Relaxed structures from a DFT study of 4H-SiC (P63mc) with Cd on 6.25% of the C sites (3.0×10²¹ cm⁻³); periodic array of neutral dopants, site beside 4 Si (hexagonal), at the undoped r2SCAN lattice

They can include metastable forms, forms that only their symmetry keeps from distorting, and reference structures, such as a clean host or a free molecule. Many lattices were held, and may come from another functional.

A doped cell (CdSi16C15), relaxed in r2SCAN on the undoped crystal's lattice:
{"group": "P3m1", "cell": {"a": 6.156, "c": 10.077}, "sites": [["C", "1a", 0, 0, 0.685], ["C", "1b", "1/3", "2/3", 0.9376], ["C", "1c", "2/3", "1/3", 0.44], ["C", "3d", 0.0006, 0.5003, 0.6878], ["C", "3d", 0.1698, 0.3397, 0.4489], ["C", "3d", 0.3425, 0.1713, 0.9271], ["C", "3d", 0.5058, 0.0117, 0.1823], ["Cd", "1a", 0, 0, 0.1854], ["Si", "1a", 0, 0, 0.4974], ["Si", "1a", 0, 0, 0.9626], ["Si", "1b", "1/3", "2/3", 0.7497], ["Si", "1c", "2/3", "1/3", 0.2516], ["Si", "3d", 0.2049, 0.4099, 0.2708], ["Si", "3d", 0.3374, 0.1687, 0.7451], ["Si", "3d", 0.5002, 0.0004, 0.5069], ["Si", "3d", 0.5013, 0.0026, 0.9949]]}

A doped cell (CdSi16C15), relaxed in r2SCAN on the undoped crystal's lattice:
{"group": "P3m1", "cell": {"a": 6.156, "c": 10.077}, "sites": [["C", "1a", 0, 0, 0.187], ["C", "1a", 0, 0, 0.6865], ["C", "1b", "1/3", "2/3", 0.9389], ["C", "3d", 0.0036, 0.5018, 0.7008], ["C", "3d", 0.0111, 0.5055, 0.1785], ["C", "3d", 0.1622, 0.3245, 0.4336], ["C", "3d", 0.3313, 0.1657, 0.9389], ["Cd", "1c", "2/3", "1/3", 0.4343], ["Si", "1a", 0, 0, 0.0008], ["Si", "1a", 0, 0, 0.4995], ["Si", "1b", "1/3", "2/3", 0.761], ["Si", "1c", "2/3", "1/3", 0.2086], ["Si", "3d", 0.0045, 0.5022, 0.9963], ["Si", "3d", 0.0744, 0.5372, 0.5227], ["Si", "3d", 0.1676, 0.3351, 0.2459], ["Si", "3d", 0.3318, 0.1659, 0.7538]]}
